Calculations on CsScTe2 (space group P63/mmc) with BEEF-vdW yield a bulk modulus B0 of 27 GPa.
With PET-OMAD-S (machine-learned potential), we obtain for ZrSnC2 (space group P3m1) a bulk modulus B0 of 137 GPa.
With DFT (r2SCAN), we obtain for intermetallic NbNi (space group P4/mmm) a bulk modulus B0 of 204 GPa.
Calculations on Ti3Pd3GeSi2 (space group P-62m) with DFT (PBEsol) yield a bulk modulus B0 of 176 GPa.
With DFT (PBEsol), we obtain for RbZnP (space group P-6m2) a bulk modulus B0 of 39 GPa.
Calculations on Cd2HgS2Te (space group P3m1) with DFT (PBEsol) yield a bulk modulus B0 of 52 GPa.
Calculations on Y2Ir3Zn (space group R-3m) with DFT (PBEsol) yield a bulk modulus B0 of 178 GPa.
With HSE12s, we obtain for the strontium zinc gallium silicide SrZn2GaSi (space group I4mm) a bulk modulus B0 of 61 GPa.
With DFT (LDA), we obtain for GaSBr (space group Pmn21) a bulk modulus B0 of 24 GPa.
Calculations on Ti3Zn2In (space group P4/mmm) with SevenNet-0 (machine-learned potential) yield a bulk modulus B0 of 106 GPa.
With DFT (PBEsol), we obtain for CaTiCu2Ge (space group I-4m2) a bulk modulus B0 of 92 GPa.
With DFT (PBEsol), we obtain for the nickel indium germanide NiInGe (space group F-43m) a bulk modulus B0 of 104 GPa.
Calculations on MoVC2 (space group P63/mmc) with DFT (PBEsol) yield a bulk modulus B0 of 338 GPa.
Calculations on Ti2Al3 (space group Fdd2) with PET-OMAD-S (machine-learned potential) yield a bulk modulus B0 of 105 GPa.
With PET-MAD-S 1.6 (machine-learned potential), we obtain for Ba2Cu3Al (space group Cm) a bulk modulus B0 of 30 GPa.
Calculations on intermetallic CuAu7Ag2 (space group C2) with PET-OMat-S (machine-learned potential) yield a bulk modulus B0 of 122 GPa.